We ran PBEsol on a Zr_Ta center (site 1 of 2) in SnTa4C2As (P-6m2) (1-in-16 replacement) and found that its ΔE_sub is -0.92 eV. We ran PBEsol on Se substituting for Cl (site 2 of 2) in Na2CaPbCl6 (R3) (1 in 18) and found that its ΔE_sub is 3.09 eV. We ran PBEsol on a Cu_Hf center in Hf2S (P6_3/mmc) (1-in-16 replacement) and found that its ΔE_sub is 1.77 eV. We ran PBEsol on a Hf_Zr center in W2ZrO8 (Pmn2_1) (1-in-4 replacement) and found that its ΔE_sub is -0.19 eV. We ran r²SCAN+rVV10 on a Fe_Ni center in NiTi4C2 (Cmcm) (1-in-6 replacement) and found that its ΔE_sub is 1.04 eV. We ran HSE06 on In substituting for Ge in BeCdGeO4 (I-4) (1 in 5) (remark: doubtful: it includes the strain energy of another functional's geometry) and found that its ΔE_sub is 4.54 eV. When Cl substituting for I in Rb3OI (Pm-3m) (1 in 7) is calculated with SevenNet-0 (machine-learned potential), the ΔE_sub is -0.54 eV. We ran PBEsol on a Rh_Ga center in zinc-blende GaN (F-43m) (1-in-16 replacement) and found that its ΔE_sub is 4.85 eV. We ran r²SCAN on a Co_Ru center in Ru4YLa (F-43m) (1-in-16 replacement) and found that its ΔE_sub is -0.08 eV. We ran rVV10 on a S_Se center in 2H-NbSe2 (1-in-16 replacement) and found that its ΔE_sub is -0.59 eV. When a B_Ga center in wurtzite GaP (1-in-18 replacement) is calculated with PBEsol, the ΔE_sub is 1.02 eV. We ran r²SCAN on Sc substituting for Ti in Mg2TiPd9 (P4/mmm) (1 in 4) and found that its ΔE_sub is -0.63 eV. We ran r²SCAN on Rh substituting for Ni in Ni (Fm-3m) (1 in 27) and found that its ΔE_sub is 0.09 eV. We ran PBEsol on a Te_Sb center in InSb (P3m1) (1-in-18 replacement) (remark: doubtful: it includes the strain energy of another functional's geometry) and found that its ΔE_sub is -0.17 eV. We ran MS-B86bl on an In_Pd center in PdMgSrGe2 (I-4m2) (1-in-5 replacement) (remark: doubtful: it includes the strain energy of another functional's geometry) and found that its ΔE_sub is 0.65 eV. We ran r²SCAN+D3(BJ)-ATM on an O_Cl center (4-fold site) in CdKCl3 (Imma) (1-in-18 replacement) (remark: doubtful: it includes the strain energy of another functional's geometry) and found that its ΔE_sub is 2.16 eV. We ran r²SCAN+SOC on a Ta_Zr center in In9Zr2 (P-3m1) (1-in-6 replacement) and found that its ΔE_sub is 2.17 eV. When Cd substituting for Cu (next to 8 Au and 4 Zn) in Au4Cu3Zn (C2/m) (1 in 12) is calculated with HSE06, the ΔE_sub is 0.11 eV. When a Ga_Si center in wurtz-stannite CdAg2SiS4 (1-in-4 replacement) is calculated with HSE06, the ΔE_sub is 1.30 eV. When a Ge_B center (next to 4 As) in B4PAs2Sb (R3m) (1-in-16 replacement) is calculated with r²SCAN+rVV10 (remark: doubtful: it includes the strain energy of another functional's geometry), the ΔE_sub is 2.24 eV. We ran BLYP on a Cu_Ni center in NiP2 (Pnnm) (1-in-8 replacement) (remark: doubtful: it includes the strain energy of another functional's geometry) and found that its ΔE_sub is 1.58 eV. When a Pt_Au center in GaAu2Sr (P6_3/mmc) (1-in-16 replacement) is calculated with r²SCAN+SOC (remark: doubtful: it includes the strain energy of another functional's geometry), the ΔE_sub is -0.49 eV. We ran PBEsol on a Fe_Nb center in MoNbSe2Te2 (P-6m2) (1-in-4 replacement) (remark: doubtful: it includes the strain energy of another functional's geometry) and found that its ΔE_sub is 2.01 eV. When S substituting for I in CsH2I (Pmmn) (1 in 8) is calculated with rSCAN (remark: doubtful: it includes the strain energy of another functional's geometry), the ΔE_sub is 2.59 eV.